{"formula": "C16H13BrO2S", "sg": "No. 2", "xc": "r2SCAN+rVV10 shifted to the HSE06 gap", "threshold energy for direct absorption of 1 per micrometer [eV]": 3.51, "theoretical E_onset − Eg [eV]": 0.11, "threshold energy for direct absorption of 10 per micrometer [eV]": 3.55, "absorption coefficient at 589 nm from direct transitions [per μm]": 0.00, "limiting efficiency of a 0.5-micrometre-thick solar cell based on the direct absorption spectrum [%]": 1.3}
{"formula": "Ag2TcF6", "sg": "P42/mnm", "xc": "r2SCAN shifted to the HSE06 gap", "threshold energy for direct absorption of 1 per micrometer [eV]": 4.13, "theoretical E_onset − Eg [eV]": 0.36, "threshold energy for direct absorption of 10 per micrometer [eV]": 4.30, "absorption coefficient at 589 nm from direct transitions [per μm]": 0.00, "limiting efficiency of a 0.5-micrometre-thick solar cell based on the direct absorption spectrum [%]": 0.0}
{"formula": "Cs2MgMnF6", "sg": "No. 160", "xc": "r2SCAN+U shifted to the HSE06 gap", "threshold energy for direct absorption of 1 per micrometer [eV]": 6.72, "theoretical E_onset − Eg [eV]": 0.65, "threshold energy for direct absorption of 10 per micrometer [eV]": 7.97, "absorption coefficient at 589 nm from direct transitions [per μm]": 0.00, "limiting efficiency of a 0.5-micrometre-thick solar cell based on the direct absorption spectrum [%]": 0.0}
{"formula": "C14H11NO3S", "sg": "No. 2", "xc": "r2SCAN+rVV10 shifted to the HSE06 gap", "threshold energy for direct absorption of 1 per micrometer [eV]": 3.45, "theoretical E_onset − Eg [eV]": 0.08, "threshold energy for direct absorption of 10 per micrometer [eV]": 3.96, "absorption coefficient at 589 nm from direct transitions [per μm]": 0.00, "limiting efficiency of a 0.5-micrometre-thick solar cell based on the direct absorption spectrum [%]": 1.0}
{"formula": "KAsO3 (potassium metaarsenate)", "sg": "No. 19", "xc": "r2SCAN shifted to the HSE06 gap", "threshold energy for direct absorption of 1 per micrometer [eV]": 5.95, "theoretical E_onset − Eg [eV]": 0.55, "threshold energy for direct absorption of 10 per micrometer [eV]": 6.44, "absorption coefficient at 589 nm from direct transitions [per μm]": 0.00, "limiting efficiency of a 0.5-micrometre-thick solar cell based on the direct absorption spectrum [%]": 0.0}
{"formula": "BaRh2O4", "sg": "No. 59", "xc": "r2SCAN shifted to the HSE06 gap", "threshold energy for direct absorption of 1 per micrometer [eV]": 3.40, "theoretical E_onset − Eg [eV]": 0.19, "threshold energy for direct absorption of 10 per micrometer [eV]": 3.65, "absorption coefficient at 589 nm from direct transitions [per μm]": 0.00, "limiting efficiency of a 0.5-micrometre-thick solar cell based on the direct absorption spectrum [%]": 1.7}
{"formula": "BaMn(PO4)2", "sg": "No. 12", "xc": "r2SCAN+U shifted to the HSE06 gap", "threshold energy for direct absorption of 1 per micrometer [eV]": 3.56, "theoretical E_onset − Eg [eV]": 0.17, "threshold energy for direct absorption of 10 per micrometer [eV]": 3.85, "absorption coefficient at 589 nm from direct transitions [per μm]": 0.00, "limiting efficiency of a 0.5-micrometre-thick solar cell based on the direct absorption spectrum [%]": 1.0}
{"formula": "NaAuO2 (sodium aurate)", "sg": "No. 63", "xc": "r2SCAN shifted to the HSE06 gap", "threshold energy for direct absorption of 1 per micrometer [eV]": 3.80, "theoretical E_onset − Eg [eV]": 0.99, "threshold energy for direct absorption of 10 per micrometer [eV]": 4.19, "absorption coefficient at 589 nm from direct transitions [per μm]": 0.00, "limiting efficiency of a 0.5-micrometre-thick solar cell based on the direct absorption spectrum [%]": 0.4}
{"formula": "YSiBO5", "sg": "P3121", "xc": "r2SCAN shifted to the HSE06 gap", "threshold energy for direct absorption of 1 per micrometer [eV]": 6.83, "theoretical E_onset − Eg [eV]": 0.09, "threshold energy for direct absorption of 10 per micrometer [eV]": 7.96, "absorption coefficient at 589 nm from direct transitions [per μm]": 0.00, "limiting efficiency of a 0.5-micrometre-thick solar cell based on the direct absorption spectrum [%]": 0.0}
{"formula": "C18H8Ag3N3O3", "sg": "C2/c", "xc": "r2SCAN+rVV10 shifted to the HSE06 gap", "threshold energy for direct absorption of 1 per micrometer [eV]": 2.99, "theoretical E_onset − Eg [eV]": 0.10, "threshold energy for direct absorption of 10 per micrometer [eV]": 3.48, "absorption coefficient at 589 nm from direct transitions [per μm]": 0.00, "limiting efficiency of a 0.5-micrometre-thick solar cell based on the direct absorption spectrum [%]": 4.5}
{"formula": "RbVI3", "sg": "No. 185", "xc": "r2SCAN+U+rVV10 shifted to the HSE06 gap", "threshold energy for direct absorption of 1 per micrometer [eV]": 3.85, "theoretical E_onset − Eg [eV]": 0.12, "threshold energy for direct absorption of 10 per micrometer [eV]": 4.71, "absorption coefficient at 589 nm from direct transitions [per μm]": 0.00, "limiting efficiency of a 0.5-micrometre-thick solar cell based on the direct absorption spectrum [%]": 0.2}
{"formula": "BaCaMo2O8", "sg": "No. 119", "xc": "r2SCAN shifted to the HSE06 gap", "threshold energy for direct absorption of 1 per micrometer [eV]": 5.45, "theoretical E_onset − Eg [eV]": 0.13, "threshold energy for direct absorption of 10 per micrometer [eV]": 5.86, "absorption coefficient at 589 nm from direct transitions [per μm]": 0.00, "limiting efficiency of a 0.5-micrometre-thick solar cell based on the direct absorption spectrum [%]": 0.0}
{"formula": "RbMnO2", "sg": "P-1", "xc": "r2SCAN+U shifted to the HSE06 gap", "threshold energy for direct absorption of 1 per micrometer [eV]": 3.92, "theoretical E_onset − Eg [eV]": 0.16, "threshold energy for direct absorption of 10 per micrometer [eV]": 4.39, "absorption coefficient at 589 nm from direct transitions [per μm]": 0.00, "limiting efficiency of a 0.5-micrometre-thick solar cell based on the direct absorption spectrum [%]": 0.1}
{"formula": "EuInI3", "sg": "No. 63", "xc": "r2SCAN+rVV10 shifted to the HSE06 gap", "threshold energy for direct absorption of 1 per micrometer [eV]": 2.93, "theoretical E_onset − Eg [eV]": 0.11, "threshold energy for direct absorption of 10 per micrometer [eV]": 3.67, "absorption coefficient at 589 nm from direct transitions [per μm]": 0.00, "limiting efficiency of a 0.5-micrometre-thick solar cell based on the direct absorption spectrum [%]": 5.3}
{"formula": "Ra2SrNpO6", "sg": "No. 14", "xc": "r2SCAN shifted to the HSE06 gap", "threshold energy for direct absorption of 1 per micrometer [eV]": 5.21, "theoretical E_onset − Eg [eV]": 0.85, "threshold energy for direct absorption of 10 per micrometer [eV]": 5.35, "absorption coefficient at 589 nm from direct transitions [per μm]": 0.00, "limiting efficiency of a 0.5-micrometre-thick solar cell based on the direct absorption spectrum [%]": 0.0}
{"formula": "Fr2K3H5", "sg": "No. 12", "xc": "r2SCAN+rVV10 shifted to the HSE06 gap", "threshold energy for direct absorption of 1 per micrometer [eV]": 3.69, "theoretical E_onset − Eg [eV]": 0.07, "threshold energy for direct absorption of 10 per micrometer [eV]": 4.23, "absorption coefficient at 589 nm from direct transitions [per μm]": 0.00, "limiting efficiency of a 0.5-micrometre-thick solar cell based on the direct absorption spectrum [%]": 0.6}
{"formula": "KNpTaO6", "sg": "No. 74", "xc": "r2SCAN shifted to the HSE06 gap", "threshold energy for direct absorption of 1 per micrometer [eV]": 3.97, "theoretical E_onset − Eg [eV]": 0.52, "threshold energy for direct absorption of 10 per micrometer [eV]": 4.18, "absorption coefficient at 589 nm from direct transitions [per μm]": 0.00, "limiting efficiency of a 0.5-micrometre-thick solar cell based on the direct absorption spectrum [%]": 0.1}
{"formula": "TlLaP2S6", "sg": "P21/c", "xc": "r2SCAN+rVV10 shifted to the HSE06 gap", "threshold energy for direct absorption of 1 per micrometer [eV]": 3.58, "theoretical E_onset − Eg [eV]": 0.09, "threshold energy for direct absorption of 10 per micrometer [eV]": 3.96, "absorption coefficient at 589 nm from direct transitions [per μm]": 0.00, "limiting efficiency of a 0.5-micrometre-thick solar cell based on the direct absorption spectrum [%]": 0.9}
{"formula": "Zr(HPO4)2", "sg": "I41cd", "xc": "r2SCAN shifted to the HSE06 gap", "threshold energy for direct absorption of 1 per micrometer [eV]": 6.60, "theoretical E_onset − Eg [eV]": 0.19, "threshold energy for direct absorption of 10 per micrometer [eV]": 6.81, "absorption coefficient at 589 nm from direct transitions [per μm]": 0.00, "limiting efficiency of a 0.5-micrometre-thick solar cell based on the direct absorption spectrum [%]": 0.0}
{"formula": "MnSO3", "sg": "R-3", "xc": "r2SCAN+U shifted to the HSE06 gap", "threshold energy for direct absorption of 1 per micrometer [eV]": 5.61, "theoretical E_onset − Eg [eV]": 0.10, "threshold energy for direct absorption of 10 per micrometer [eV]": 5.78, "absorption coefficient at 589 nm from direct transitions [per μm]": 0.00, "limiting efficiency of a 0.5-micrometre-thick solar cell based on the direct absorption spectrum [%]": 0.0}
{"formula": "Bi6Ti3WO18", "sg": "No. 1", "xc": "r2SCAN shifted to the HSE06 gap", "threshold energy for direct absorption of 1 per micrometer [eV]": 4.04, "theoretical E_onset − Eg [eV]": 0.49, "threshold energy for direct absorption of 10 per micrometer [eV]": 4.45, "absorption coefficient at 589 nm from direct transitions [per μm]": 0.00, "limiting efficiency of a 0.5-micrometre-thick solar cell based on the direct absorption spectrum [%]": 0.2}
{"formula": "taaffeite (Mg3BeAl8O16)", "xc": "r2SCAN shifted to the HSE06 gap", "threshold energy for direct absorption of 1 per micrometer [eV]": 7.37, "theoretical E_onset − Eg [eV]": 0.02, "threshold energy for direct absorption of 10 per micrometer [eV]": 7.87, "absorption coefficient at 589 nm from direct transitions [per μm]": 0.00, "limiting efficiency of a 0.5-micrometre-thick solar cell based on the direct absorption spectrum [%]": 0.0}
{"formula": "adolfpateraite (KUO2(SO4)(OH)·H2O)", "xc": "r2SCAN shifted to the HSE06 gap", "threshold energy for direct absorption of 1 per micrometer [eV]": 4.52, "theoretical E_onset − Eg [eV]": 0.06, "threshold energy for direct absorption of 10 per micrometer [eV]": 4.70, "absorption coefficient at 589 nm from direct transitions [per μm]": 0.00, "limiting efficiency of a 0.5-micrometre-thick solar cell based on the direct absorption spectrum [%]": 0.0}
{"formula": "BaZnCo2F8", "sg": "No. 2", "xc": "r2SCAN+U shifted to the HSE06 gap", "threshold energy for direct absorption of 1 per micrometer [eV]": 4.98, "theoretical E_onset − Eg [eV]": 0.28, "threshold energy for direct absorption of 10 per micrometer [eV]": 7.31, "absorption coefficient at 589 nm from direct transitions [per μm]": 0.00, "limiting efficiency of a 0.5-micrometre-thick solar cell based on the direct absorption spectrum [%]": 0.0}